Calculated properties

r2SCAN gives CeFe2H6 (space group P6/mmm) a magnetic moment of 0.00 μB per atom.
r2SCAN predicts that hexagonal KLiSO<sub>4</sub> has an rms displacement of O along c at 298 K of 0.180 Å and a u<sub>rms</sub> of O perpendicular to c at 298 K of 0.155 Å.
r²SCAN with HSE06 band edges predicts that W vacancy in double perovskite Ba2MgWO6 (space group Fm-3m) has a number of unpaired spins in charge state +2 of 2.
r²SCAN+rVV10 gives Cs<sub>3</sub>O (space group #193) a plasma frequency of 1.35 eV, an rms band velocity at the Fermi level of 3.77 ×10⁵ m/s, a figure of merit ρ<sub>0λ</sub> of 108 ×10⁻¹⁶ Ω m², a minimum plasma energy ħω_p of 0.74 eV, a plasma frequency along the direction where it is highest of 2.09 eV and a ρλ along the most favorable axis of 48.0 ×10⁻¹⁶ Ω m².
r2SCAN gives BaLa<sub>2</sub>Zn (space group #123) a V<sub>zz</sub>(Zn) of 0.49 ×10²¹ V/m², a Zn quadrupolar asymmetry parameter η<sub>Q</sub> of 0.00, a size of the Zn NMR quadrupolar coupling C<sub>Q</sub> of 1.46 MHz and a maximum zinc nuclear quadrupole resonance (NQR) frequency of 0.438 MHz.
r²SCAN+rVV10 gives Sr<sub>2</sub>HgP<sub>2</sub> (space group #36) a V<sub>zz</sub>(Hg) of 17.2 ×10²¹ V/m², a Hg quadrupolar asymmetry parameter η<sub>Q</sub> of 0.75, a size of the Hg NMR quadrupolar coupling C<sub>Q</sub> of 161 MHz and a maximum mercury nuclear quadrupole resonance (NQR) frequency of 87.4 MHz.
r²SCAN + SOC predicts that Mn4Pt15Sn (space group P4/mmm) has a magnetocrystalline anisotropy constant of 0.98 MJ/m³, an anisotropy energy E<sub>ani</sub> of 0.47 meV per magnetic atom, a μ₀H_a of 3.4 T, a magnetic hardness parameter of 1.54 and a theoretical limit of the magnetic energy product (BH)_max of 104 kJ/m³.
r2SCAN gives LaAuIn<sub>3</sub> (space group #107) a V<sub>zz</sub>(Au) of -4.71 ×10²¹ V/m² and an Au quadrupolar asymmetry parameter η<sub>Q</sub> of 0.00.